LiInSe2 (lithium indium selenide) (space group P3m1) was studied in LDA, where its energy of formation equals -0.80 eV per atom.